Computed values

According to ωB97X-D3(BJ), the gas-phase oxidative addition Cu(acac) + HI → CuH(acac)I (acac: acetylacetonate) (remark: a species has a lower, rearranged form; a species is a high-lying triplet, not what would really form) has a Hirshfeld charge on the Cu in the product of 0.53 e.
According to r²SCAN+rVV10, a vacuum-separated HfO2 (101) slab containing 6 cation planes and constructed from the tetragonal structure (space group P42/nmc) (indexed on a 3.6 × 3.6 × 5.2 Å cell, with 2 H2O taken up on each face, doped with 2 Y for Hf and 1 O vacancy per 45 Å² cell, dopants in the outermost cation layer at the face with the lower vacuum level before doping) (remark: not checked against measurements; includes the doped film's leaving its phase) has a mean effective coordination number of Y of 6.65, a mean bond length of Y of 2.303 Å, a mean Bader charge of Y of 2.26 e, a shortest distance from Y to Y of 3.56 Å, a shortest distance from Y to O vacancy of 2.04 Å and a mean change in the bond vectors far from the dopants of 0.22 Å.
According to HSE06 on r²SCAN+rVV10 geometries, Lu-substituted polar orthorhombic Hf0.5Zr0.5O2 with Lu on 6.25% of cation sites and 1.56% of the O sites vacant to compensate it ((111) film with εxx = εyy = 0% in the film plane, one Hf15Zr15Lu2O63 SQS supercell, homogeneous reversal via space group Pbcm, O atoms traversing the cation planes) (remark: not checked against measurements) has a switching barrier of 181.0 meV per formula unit.
At the DFT (LDA) level, polar o-Hf0.5Zr0.5O2 co-doped on the cation sublattice with La (6.25%) and Ta (6.25%) (film orientation (001), +2% biaxial strain, Hf14Zr14La2Ta2O64 simulation cell, one quasi-random structure) (remark: not checked against measurements) shows a mean static permittivity (at fixed strain) of 27.2, a static permittivity normal to the film (at fixed strain) of 27.0, a mean optical permittivity of 5.37, a static permittivity along the long axis a (at fixed strain) of 23.0, a static permittivity along b (at fixed strain) of 31.7 and a static permittivity along the polar axis c (at fixed strain) of 27.0.
At the G0W0@ωB97X-D3(BJ)//ωB97X-D3(BJ) level, gaseous IrH2F2 (name: difluorodihydridoiridium) (remark: not checked against measurements) shows a binding energy of occupied level 13 (counted from the highest, with levels of like energy grouped) of 15.6 eV, a binding energy of occupied level 14 (counted from the highest, with levels of like energy grouped) of 16.8 eV, a binding energy of occupied level 15 (counted from the highest, with levels of like energy grouped) of 35.2 eV and a binding energy of occupied level 16 (counted from the highest, with levels of like energy grouped) of 35.8 eV.
At the PBEsol on r²SCAN geometries level, Pt-site Ru at the energy barrier top for 1/6[11-2] shear on (111) in platinum (Fm-3m) (remark: not checked against measurements; this method finds another magnetic state) shows a segregation energy (on the site nearest the fault plane, negative if bound) of 0.031 eV and a segregation energy (on the lowest site near the fault, negative if bound) of -0.034 eV.
At the HISS + one-dimensional multiphonon theory with HSE06 coupling level, Mn on Ti's site in tetragonal SrTiO3 (I4/mcm) (net spin 3 μB at charge 0 and 4 μB at charge -1) (remark: the carrier changes its orbital on the way; depends on the cell's size; may include a distortion of the host itself; from an extrapolated curve; such values missed their lab check badly, and real capture can be far faster) shows a direct multiphonon capture cross-section at 300 K (electron capture at charge 0) of 4.1e-16 cm².
At the DFT-HSE06 level, the hydrogen–beryllium complex (H_{i}–Be_{C}) in carbon (Fd-3m) (charge 0, spin 1/2, about Cs symmetry, nucleus: Be with 1 H at 1.25 Å and 4 C at 1.58 to 1.87 Å, part of the defect, 1.8 Å from the atom with the most spin) (remark: probably depends on the cell's size) shows a principal ⁹Be hyperfine value (smallest in size) of 3.74 MHz, a principal ⁹Be hyperfine value (middle in size) of 4.16 MHz and a principal ⁹Be hyperfine value (largest in size) of -4.68 MHz.
At the harmonic transition-state theory on rev-vdW-DF2 level, the splitting of surface-bound MoO2Br2 into adsorbed MoO2Br and one bromine adatom on the silicon-terminated (112) face of tetragonal MoSi2 precovered with 7.3 hydrogen atoms per square nanometer (lateral cell area: 1.24 nm²) (remark: this method missed its lab check on clean surfaces' barriers; the surface itself rearranges; the layer rearranges into a higher form than its reference, and a lower one may exist; the saddle has no imaginary mode on a rigid slab; may be too fast, as any rise to the separated fragments isn't counted) shows a log10 of the forward rate constant in s⁻¹ (200 °C) of 3.4, a log10 of the forward rate constant in s⁻¹ (300 °C) of 5.0 and a log10 of the forward rate constant in s⁻¹ (400 °C) of 6.1.
At the harmonic transition-state theory on optB88-vdW//rev-vdW-DF2 level, the reaction Ni(EtCp)* + O* → Ni(cyclo[C(CHCH3)CHCHCHCH])* + OH* on Ni(111) (remark: the same calculation in rev-vdW-DF2 missed its lab check on barriers; an adsorbate's ring lies on the surface, and has nearly left its metal; the barrier may be too low, as DFT didn't follow the whole path) shows a log10 of the backward rate constant in s⁻¹ (300 °C, per site at unit coverages) of 8.5.
At the BEEF-vdW on rev-vdW-DF2 geometries level, an ordered monolayer of the phosphonic acid C18H39O3P (R-PO(OH)2 → RPO3H* + ½ H2, R = octadecyl) on Ti(0001) (clean surface) (coverage 3.37 molecules nm⁻², 1 per surface cell) (remark: this kind of calculation missed its lab check; r2SCAN+rVV10's magnetism here may be an artefact; such changes were mostly too negative; a packing with broken molecules is lower, so the layer may not last; without spin, though the layer may be magnetic) shows a change in work function on coating of -1.82 eV.
According to LC-ωPBE-D3(BJ)/SMD//B3LYP-D4, acidic Si–O hydrolysis (cluster: Si(OH)2F-OSi(OH)3, model for: SiO2, etchant: aq. H3O⁺) (no further explicit waters, etchant at 1 mol/L, associative path) (remark: this method missed its lab check; with so few waters the barrier may be far off) has a Gibbs energy barrier at 25 °C (largest rise from the reactants or any minimum reached first) of 97.2 kJ/mol and a log10 of the Eyring rate per bond in s⁻¹ (25 °C, 1 mol/L of etchant) of -4.2.